Calculated properties

Task: estimate the r2SCAN result for Co2NiGe2 (No. 51).
Answer: mean Bader charge (Co) -0.12 e, mean Bader charge (Ni) -0.08 e and mean Bader charge (Ge) 0.16 e

Task: estimate the r²SCAN+rVV10 result for CaPb3Br8 (No. 166).
Answer: mean Bader charge (Ca) 1.58 e, mean Bader charge (Pb) 1.18 e and mean Bader charge (Br) -0.64 e

Task: estimate the r2SCAN result for MgPtAl5 (No. 123).
Answer: mean Bader charge (Mg) 1.57 e, mean Bader charge (Pt) -4.51 e and mean Bader charge (Al) 0.59 e

Q: What does r2SCAN give for Sc2ZrSnN (P4/mmm)?
A: The mean Bader charge (Sc) is 1.45 e, the mean Bader charge (Zr) is 1.26 e, the mean Bader charge (Sn) is -2.10 e and the mean Bader charge (N) is -2.06 e.

Task: estimate the r2SCAN result for Sc3Pt3Al2 (No. 193).
Answer: mean Bader charge (Sc) 1.58 e, mean Bader charge (Pt) -2.59 e and mean Bader charge (Al) 1.51 e

Task: estimate the r²SCAN+rVV10 result for Cs2GaBr5 (No. 107).
Answer: mean Bader charge (Cs) 0.86 e, mean Bader charge (Ga) 1.41 e and mean Bader charge (Br) -0.62 e

Q: What does r2SCAN give for MgNiSn3 (No. 12)?
A: The mean Bader charge (Mg) is 1.54 e, the mean Bader charge (Ni) is -0.80 e and the mean Bader charge (Sn) is -0.25 e.

Task: estimate the r2SCAN result for Zn4NiSe5 (No. 1).
Answer: mean Bader charge (Zn) 0.82 e, mean Bader charge (Ni) 0.70 e and mean Bader charge (Se) -0.80 e